First-principles data

r2SCAN predicts that rhombohedral Cs6OCl4 (R-3c) has a bulk modulus of 13 GPa.
r²SCAN+rVV10 gives an orthorhombic Mo3N2(1 5 0) slab (Immm) a work function of 3.94 eV.